Calculated properties

compound & symmetry & method & remark & theoretical offset of the absorption onset above the band gap [eV] & direct absorption onset at α = 10 μm⁻¹ [eV] & direct optical absorption coefficient α at λ = 589 nm [per μm] & ideal solar cell efficiency for a 0.5 μm thick absorber with direct absorption only [%] \\
\hline
rhombohedral RbIrS$_{2}$ & R3m, No. 160 & r2SCAN shifted to the HSE06 gap & - & 0.15 & 2.93 & 0.00 & 11.9 \\
monoclinic Tl$_{3}$La$_{2}$TbS$_{6}$ & C2/m, No. 12 & r2SCAN+rVV10 shifted to the HSE06 gap & 4f levels left out & 0.88 & 3.85 & 0.00 & 2.0 \\